Computed values

compound & symmetry & case & theory & result \\
\hline
SrCu2GeSe4 & Ama2, no. 40 & point defect H_i & r²SCAN+rVV10, against HSE06's band edges & donor energy level below the bottom of the conduction band 0.89 eV; acceptor ionization energy ΔEA from the valence band edge 0.81 eV; deepest defect level measured from the nearest band edge 0.81 eV \\
LaPoI & P21/c, no. 14 & point defect H_i & r²SCAN, against HSE06's band edges & donor energy level below the bottom of the conduction band 1.49 eV; acceptor level of interstitial hydrogen above the valence-band maximum 0.68 eV; deepest defect level measured from the nearest band edge 0.68 eV \\
lanthanum oxytelluride & I4/mmm, no. 139 & point defect Sr_La & r²SCAN, against HSE06's band edges & donor energy level below the bottom of the conduction band 2.78 eV \\
KMgSb & P4/nmm & interstitial H & r²SCAN+rVV10, against HSE06's band edges & donor energy level below the bottom of the conduction band 1.01 eV; acceptor level of interstitial hydrogen above the valence-band maximum 0.88 eV; deepest defect level measured from the nearest band edge 0.88 eV \\
La2SeS2 & Pnma, no. 62 & point defect H_i & r²SCAN, against HSE06's band edges & donor energy level below the bottom of the conduction band 0.44 eV; acceptor level of interstitial hydrogen above the valence-band maximum 1.06 eV; deepest defect level measured from the nearest band edge 0.44 eV \\
sodium calcium arsenide NaCaAs & F-43m, no. 216 & point defect H_i & r²SCAN+rVV10, against HSE06's band edges & donor energy level below the bottom of the conduction band 1.01 eV; acceptor level of interstitial hydrogen above the valence-band maximum 1.34 eV; deepest defect level measured from the nearest band edge 1.01 eV \\
AgMg2InTe4 & I-42m & interstitial H & r²SCAN, against HSE06's band edges & donor energy level below the bottom of the conduction band 0.73 eV; acceptor ionization energy ΔEA from the valence band edge 1.27 eV; deepest defect level measured from the nearest band edge 0.73 eV \\
rocksalt strontium polonide & - & point defect Na_Sr & r²SCAN+rVV10, against HSE06's band edges & donor energy level below the bottom of the conduction band 2.21 eV; EA − EV 0.11 eV; deepest defect level measured from the nearest band edge 0.11 eV \\
sodium yttrium telluride NaYTe2 & R-3m, no. 166 & point defect Sb_Te & r²SCAN+rVV10, against HSE06's band edges & donor energy level below the bottom of the conduction band 1.71 eV; EA − EV 0.57 eV; deepest defect level measured from the nearest band edge 0.57 eV \\
TlLaTe2 & R-3m & interstitial H & r²SCAN+rVV10, against HSE06's band edges & donor energy level below the bottom of the conduction band 1.33 eV \\
potassium copper sulfide KCu3S2 & C2/m, no. 12 & point defect H_i & r²SCAN, against HSE06's band edges & donor energy level below the bottom of the conduction band 1.15 eV; acceptor level of interstitial hydrogen above the valence-band maximum 0.78 eV; deepest defect level measured from the nearest band edge 0.75 eV \\
copper aluminum telluride & I-42d, no. 122 & point defect V_Te & r²SCAN+rVV10, against HSE06's band edges & donor energy level below the bottom of the conduction band 2.18 eV; acceptor ionization energy ΔEA from the valence band edge 1.06 eV; deepest defect level measured from the nearest band edge 1.06 eV \\